## monoclinic AgAu$_3$Fr$_4$S$_4$ [C2/m]
DFT (PBEsol) results
mean electron effective mass: 0.38 m_e

## rhombohedral strontium hexafluorogermanate [R$\bar{3}$m]
TASK results
mean electron effective mass: 0.78 m_e

## SnPtO4 [I41md]
r2SCAN meta-GGA results
mean electron effective mass: 0.46 m_e

## cubic ORb$_6$Te$_2$ [Fm$\bar{3}$m]
r2SCAN meta-GGA results
mean electron effective mass: 0.32 m_e

## tetragonal AlGaSe$_4$Sr [P4/nbm]
DFT (PBEsol) results
mean electron effective mass: 0.30 m_e

## cubic Ba$_2$BiO$_6$Sc [Fm$\bar{3}$m]
HSE06 hybrid DFT results
remark: doubtful
mean electron effective mass: 0.53 m_e

## monoclinic BaLi$_4$Sb$_4$Sr$_3$ [C2/m]
HSE06 hybrid DFT results
remark: doubtful
mean electron effective mass: 0.36 m_e

## MnSnF6 [Fm-3m]
r2SCAN+SOC results
remark: not the ground state
mean electron effective mass: 0.54 m_e

## tetragonal CdCs$_2$O$_4$Zr [I$\bar{4}$]
AK13 results
mean electron effective mass: 1.11 m_e

## tetragonal HfI$_8$Th [I$\bar{4}$m2]
EV93 results
mean electron effective mass: 1.18 m_e

## ZnZrO3 [R-3]
DFT (PBEsol) results
mean electron effective mass: 2.00 m_e

## AlNbO4 [I41md]
DFT (PBEsol) results
mean electron effective mass: 1.63 m_e

## monoclinic Al$_2$As$_3$B$_2$P [Cm]
DFT (PBEsol) results
remark: doubtful
mean electron effective mass: 0.26 m_e

## trigonal AgCdLaP$_2$ [P3m1]
r2SCAN meta-GGA results
mean electron effective mass: 0.42 m_e

## monoclinic NiS$_2$SeSn [C2/m]
rVV10 results
mean electron effective mass: 0.37 m_e

## KN3 [P4/mmm]
DFT (PBEsol) results
mean electron effective mass: 0.69 m_e

## orthorhombic O$_4$SbSc [Cmmm]
HSE06 hybrid DFT results
mean electron effective mass: 0.35 m_e

## orthorhombic I$_4$Li$_2$NaTl [Cmmm]
DFT-LDA results
mean electron effective mass: 0.37 m_e

## monoclinic Mg$_6$SSe$_4$Te [Cm]
HSE06 hybrid DFT results
mean electron effective mass: 0.22 m_e

## orthorhombic AgBiF$_2$Se [Cmcm]
DFT (PBEsol) results
remark: doubtful: two programs disagree under PBEsol
mean electron effective mass: 0.50 m_e

## triclinic S$_2$Te$_4$W$_3$ [P1]
optB88-vdW results
remark: doubtful
mean electron effective mass: 0.76 m_e

## Zr3GeO8 [Pmmm]
DFT (PBEsol) results
mean electron effective mass: 0.36 m_e

## CsHg2InSe4 [I222]
r2SCAN meta-GGA results
mean electron effective mass: 0.30 m_e

## K2InLiTeSe [I212121]
BEEF-vdW results
mean electron effective mass: 0.33 m_e

## trigonal AlGaLu$_2$O$_{12}$W$_2$ [P$\bar{3}$]
mBEEF results
mean electron effective mass: 1.28 m_e

## tetragonal As$_4$Be$_2$SiSn [I$\bar{4}$]
TASK results
mean electron effective mass: 0.28 m_e

## rhombohedral BeS$_3$SeZn$_3$ [R3m]
r2SCAN meta-GGA results
mean electron effective mass: 0.26 m_e

## Sr2HfZrO6 [I4/m]
DFT-LDA results
mean electron effective mass: 0.65 m_e

## orthorhombic ordered Cs$_{0.75}$K$_{0.25}$H [Cmmm]
HSEsol results
mean electron effective mass: 0.47 m_e

## Ca3S2Se [P-3m1]
HLE16 results
mean electron effective mass: 0.59 m_e

## orthorhombic Ba$_3$Br$_2$Cl$_4$ [Amm2]
r2SCAN+D3(BJ)-ATM results
mean electron effective mass: 0.63 m_e

## monoclinic Cl$_2$IPZn$_3$ [Pm]
PBEsol+D3(BJ) results
mean electron effective mass: 0.24 m_e